compound, functional, acceptor level above the valence band maximum [eV]
"GaN containing 10^15.8 Mg atoms/cm³, grown at 1250 °C and anion richness 0.9 (0 = anion-poor, 1 = anion-rich)", VASP (PBEsol with hybrid band edges), 0.529
"Cu2O containing 10^19.6 Mg atoms/cm³, grown at 600 °C and anion richness 0.65 (0 = anion-poor, 1 = anion-rich)", VASP (PBEsol), 0.145